Crystal, Case, Functional, Remark, Energy relative to 0.625 perovskite BaTiO3 + 0.375 perovskite LaAlO3 [meV per formula unit]
perovskite BaTiO3 with 3 La for Ba and 3 Al for Ti in 8 formula units, "one quasi-random cell, stress-free", HSE06 on r2SCAN+rVV10 geometries, not checked against measurements, 158.4